First-principles data

wurtzite GaN [P63mc], Cd on Ga's site; DD-RSH-CAM; luminescence band width at 300 K for capture of an electron by the defect with charge 0 0.44 eV
CdMg$_{2}$O$_{3}$ [P-3m1, trigonal], V$_{Cd}$ defect; r²SCAN with HSE06 band edges; luminescence band width at 300 K for capture of an electron by the defect with charge -1 0.62 eV
ordered Ga$_{0.25}$Al$_{0.75}$N [Cm, monoclinic], Fe$_{Ga}$ defect; r²SCAN with HSE06 band edges; PL band width W(300 K) for hole capture by the -1 state 0.55 eV
Mg2CdZnS4 [I-42m], Li on Cd's site; r²SCAN with HSE06 band edges (remark: further charges may be stable); luminescence band width at 300 K for capture of an electron by the defect with charge 0 0.46 eV
YSr$_{2}$SbO$_{6}$ [P2$_{1}$/c, monoclinic], F$_{O}$ defect, site 4e at 0.19 0.02 0.27; r²SCAN with HSE06 band edges; PL band width W(300 K) for hole capture by the -1 state 0.75 eV
CaGeSiO5 [C2/c], Fe on Ge's site; r²SCAN with HSE06 band edges (remark: further charges may be stable); luminescence band width at 300 K for capture of an electron by the defect with charge 0 0.77 eV
zinc blende ZnS, N$_{S}$ defect; HSE06 hybrid DFT (remark: further charges may be stable); luminescence band width at 300 K for capture of an electron by the defect with charge 0 0.40 eV
alpha-PbO2-type germania, S$_{O}$ defect; r²SCAN with HSE06 band edges (remark: further charges may be stable); PL band width W(300 K) for hole capture by the 0 state 0.61 eV
AlTbSr$_{2}$Se$_{5}$ [Cmc2$_{1}$, orthorhombic], V$_{Sr}$ defect, site 4a at 0 0.12 0; r²SCAN+rVV10 with HSE06 band edges (remark: further charges may be stable); luminescence band width at 300 K for capture of an electron by the defect with charge -1 0.38 eV
GaVO$_{4}$ (gallium vanadate) [C2/m, monoclinic], O$_{i}$ defect; r²SCAN with HSE06 band edges; luminescence band width at 300 K for capture of an electron by the defect with charge +1 0.77 eV
Ga$_{2}$Si$_{2}$O$_{7}$ [P2$_{1}$/c, monoclinic], Al$_{Si}$ defect; r²SCAN with HSE06 band edges; luminescence band width at 300 K for capture of an electron by the defect with charge 0 0.77 eV
Ga$_{7}$Se$_{10}$ [R32, rhombohedral], Cl$_{Se}$ defect, site 9d at 0.59 0 0; r²SCAN+rVV10 with HSE06 band edges (remark: further charges may be stable); PL band width W(300 K) for hole capture by the -1 state 0.45 eV